With r²SCAN+rVV10 with HSE06 band edges, we obtain for a Si substitutional on Ga in Mg2Ga2SeS4 [P-3m1] (under the most favorable growth conditions for the defect) (remark: further charges may be stable) an energy of formation for net charge +1 with the electron chemical potential at the VBM of 0.61 eV and an energy of formation for net charge -1 with the electron chemical potential at the VBM of 3.04 eV. Calculations on a pair made of a S substitutional on N and an Y substitutional on Al in wurtzite AlN [P6_3mc] with DFT-HSE06 yield a binding energy of the complex (> 0 is attractive) for Fermi level at the valence band maximum of -0.43 eV, a binding energy of the complex (> 0 is attractive) for Fermi level in the middle of the gap of -0.31 eV, a binding energy of the complex (> 0 is attractive) for Fermi level at the conduction band minimum of -0.08 eV and a binding energy of the complex (> 0 is attractive) for neutral defects of -0.08 eV. Calculations on a H interstitial in SrSi7N10 [Pc] with DFT-HSE06 yield a trap level E_t − E_v (+1/−1) of 3.12 eV and a trap depth E_c − E_t (+1/−1) of 2.20 eV. With r²SCAN with HSE06 band edges, we obtain for an In substitutional on Hf in ferroelectric orthorhombic HfO2 (remark: further charges may be stable) a no. of unpaired electrons for defect charge +1 of 0.00, a no. of unpaired electrons for defect charge 0 of 1 and a no. of unpaired electrons for defect charge -1 of 0.00. Calculations on a Se vacancy in Rb2Sb2Se3S [P1] (Wyck. 1a, frac. coords. 0.93 0.46 0.93, most defect-favoring growth limit) with r²SCAN+rVV10 with HSE06 band edges (remark: further charges may be stable) yield a formation energy with the Fermi level at midgap of 0.94 eV. Calculations on Pb on Bi's site in Bi2Te3 [C2/m] (site 4i at 0.23 0 0.69) with DD-RSH-CAM yield a trap level E_t − E_v (+1/−1) of 0.29 eV and a trap depth E_c − E_t (+1/−1) of 0.12 eV. With DFT-HSE06, we obtain for a pair made of substitutional Pt and a Na interstitial in diamond cubic Si a trap level E_t − E_v (+2/+1) of 0.04 eV, a trap depth E_c − E_t (+2/+1) of 1.10 eV, a trap level E_t − E_v (+1/0) of 0.52 eV, a trap depth E_c − E_t (+1/0) of 0.62 eV, a trap level E_t − E_v (0/−1) of 0.85 eV and a trap depth E_c − E_t (0/−1) of 0.29 eV. Calculations on an Al substitutional on Mg in HT-clinoenstatite MgSiO3 (4e (0, 0.1, 0.25), under optimal growth conditions for forming this defect) with r²SCAN with HSE06 band edges yield an energy of formation for net charge +1 with the electron chemical potential at the VBM of -3.65 eV and an energy of formation for net charge -1 with the electron chemical potential at the VBM of 7.85 eV. With r²SCAN with HSE06 band edges, we obtain for a K substitutional on Ba in Ba2Y2O5 [C2/m] a FWHM at 300 K of the luminescence from electron capture by a centre of charge 0 of 0.57 eV. Calculations on a N substitutional on P in beta-CdP2 (8b (0.02 0.02 0.63), allowed μ_i giving the lowest defect E_form) with r²SCAN with HSE06 band edges yield an energy of formation for net charge +1 with the electron chemical potential at the VBM of 1.69 eV, an energy of formation for net charge 0 with the electron chemical potential at the VBM of 1.80 eV, an energy of formation for net charge -1 with the electron chemical potential at the VBM of 4.05 eV and an energy of formation for net charge -2 with the electron chemical potential at the VBM of 6.16 eV. Calculations on a F substitutional on S in Sr3TeS2 [Immm] with r²SCAN+rVV10 with HSE06 band edges yield a trap depth E_c − E_t (+1/0) of 0.04 eV. Calculations on Li(O2)4(01-12) surface [R-3m] (a half-occupied layer of O termination above a half-occupied layer of O and 2 O) with DFT-r2SCAN yield a workfunction of 5.24 eV. Calculations on the (001) surface of Ca3MgSi2O8 [P21/c] (ending in O (out of CaO2) over CaO (out of CaO2), Si, SiO2, Ca, CaO3, O, Mg, Mg, O, CaO3, Ca, SiO2, Si, CaO2, CaO2 and Si, from the bulk band edges) with DFT-r2SCAN yield an EA of 0.39 eV. With DFT-r2SCAN, we obtain for a neutral Rh vacancy in La3Rh4Ge4 [Immm] (4j site at (0.5, 0, 0.1), Rh-rich conditions) a defect formation energy of 1.42 eV. Calculations on V3O5F [Pmn2_1] with r²SCAN+U yield a calculated band gap of 0.36 eV. With r²SCAN+rVV10, we obtain for TaSe5(041) surface [Cmcm] (Se termination above Se, Ta, 2 Se, Se and 2 Se and, on the other side, Se termination above Se, Se, Ta, Se, 2 Se, Se and 2 Se) a mean E_surf of 0.25 J/m^2 and a directionally averaged mean tensile surface stress f of 0.2 N/m.